Computed values

HSE06-D3(BJ)//r2SCAN+rVV10 gives the etch step HF(g) → F (on 1 Al) + H (on 1 O) (HF splitting its H-F bond, starting over Al and O) on bare amorphous Al2O3 (1.11 nm² cell) (remark: not checked against measurements; one patch of a glass that a learned potential made) an E_ads before reaction (negative = bound) of -0.84 eV and an E(product) − E(separated reactants) of -2.52 eV.